originally adsorbate-free Si(100) with buckled dimer rows in p(2×2) order, with 13.5 Cl nm⁻² added by adsorption, removal of one surface atom as SiCl4(g), 1.18 nm² cell; r2SCAN+rVV10 (remark: not checked against measurements; a rebuilt layer, which a real surface needn't reach; an upper bound); energy of removal at the most favourable site found, using surface ligands where any are needed 1.67 eV
F-covered Al(110) at a coverage of 4.4 F atoms/nm², starting from the clean surface, removal of one surface atom as AlF3(g), 0.90 nm² cell; rev-vdW-DF2//r2SCAN+rVV10 (remark: not checked against measurements; a rebuilt layer, which a real surface needn't reach; an upper bound); energy of removal at the most favourable site found, using surface ligands where any are needed 1.99 eV
F-covered Cu(110) at a coverage of 8.4 F atoms/nm², starting from the clean surface, removal of one surface atom as CuF2(g), 0.72 nm² cell; rev-vdW-DF2//r2SCAN+rVV10 (remark: not checked against measurements; an upper bound); energy of removal at the most favourable site found, using surface ligands where any are needed 3.20 eV
initially bare Si0.5Ge0.5(100), with buckled dimers (p(2×2)), after adsorbing 8.2 F per nm², removal of one surface atom as SiF4(g), 1.23 nm² cell; HSE06//r2SCAN+rVV10 (remark: not checked against measurements; a rebuilt layer, which a real surface needn't reach; an upper bound; one random arrangement of the alloy); energy of removal at the most favourable site found, using surface ligands where any are needed 1.45 eV